Calculated properties

crystal, symmetry, system, method, remark, result
Cs2SnBr4I2, I4/mmm, "neutral Br vacancy, 36-atom cell, from the pure elements", HSE, doubtful: it includes the strain energy of another functional's geometry, defect formation enthalpy ΔHf 1.64 eV
NaC, Immm, "magnesium at the sodium position (Mg_Na), 1 in 16", r2SCAN+D3(BJ)-ATM, doubtful, total magnetization of the cell 0.107 μ_B; maximum site-projected spin moment 0.002 μ_B
BiLa₄As₂Se, P2/m, "manganese at the bismuth position (Mn_Bi), 1 in 4", HSE03, -, total magnetization of the cell 5.756 μ_B; maximum site-projected spin moment 5.079 μ_B
Ti₂CaO₄, Cmcm, "silver at the calcium position (Ag_Ca), 1 in 6", GGA-PBEsol, -, density of electronic states g(E) within roughly 0.4 eV on either side of the Fermi level 0.401 states/eV per atom
NbHf₂VC₄(010) slab, C2/m, 4.7 Å film, HSE, -, density of electronic states g(E) within roughly 0.2 eV on either side of the Fermi level 0.329 states/eV per atom
LuSeO₃F, P2₁/m, -, HSE, -, "theoretical direct gap Eg,dir 5.645 eV"
FeMn₃Si₄, R3, "ruthenium at the iron position (Ru_Fe), 1 in 4", GGA-PBEsol, -, density of electronic states g(E) within roughly 0.4 eV on either side of the Fermi level 0.805 states/eV per atom; spin polarisation of the electronic states near the Fermi level -20.75 %; total magnetization of the cell 10.8 μ_B; maximum site-projected spin moment 0.932 μ_B
Ca2Rh3Ni, R-3m, "neutral C interstitial, 24-atom cell", HSE, -, density of electronic states g(E) within roughly 0.4 eV on either side of the Fermi level 0.405 states/eV per atom
SrAg2GeS4, I222, "Cu substituting for Ag, 1 in 8", r2SCAN+D3(BJ), -, energy of substitution -0.02 eV
GaYGe(112̄0) slab, P3m1, 6.2 Å film, DFT-LDA, doubtful: the cell's symmetry or starting geometry may have kept it from a lower structure, density of electronic states g(E) within roughly 0.2 eV on either side of the Fermi level 0.605 states/eV per atom
Cu₃Ni₂Mg(0001) slab, R3̄m, 6.3 Å film, r2SCAN+rVV10, -, surface energy 1.48 J m⁻²
Ag₃Sc₂Mg₂(0001) slab, R3̄m, 14.2 Å film, r²SCAN, -, surface energy 0.83 J m⁻²
CoFe₃, I4/mmm, -, SCAN+rVV10, -, density of electronic states g(E) within roughly 0.4 eV on either side of the Fermi level 0.511 states/eV per atom; spin polarisation of the electronic states near the Fermi level -42.04 %; maximum site-projected spin moment 2.767 μ_B
RuNb₃, -, "slab model of the (010) surface, about 9 Å thick ({110} on the underlying cubic axes)", DFT-LDA, -, density of electronic states g(E) within roughly 0.2 eV on either side of the Fermi level 0.860 states/eV per atom
rock-salt InP, Fm-3m, "Si substituting for In, 1 in 16", r²SCAN, -, length of lattice vector a 5.466 angstrom; ⟨d⟩ from the doped site to its 6 NNs 2.487 angstrom; change in average atomic volume -1.421 %
NbTiSe, P4/nmm, "isolated sheet, 2 layers", rVV10, -, cleaving energy 0.58 J m⁻²